Computed values

Pt3Co (I4/mmm, No. 139) was studied in HSE (remark: doubtful: it includes the strain energy of another functional's geometry), where its formation energy equals -0.30 eV/atom.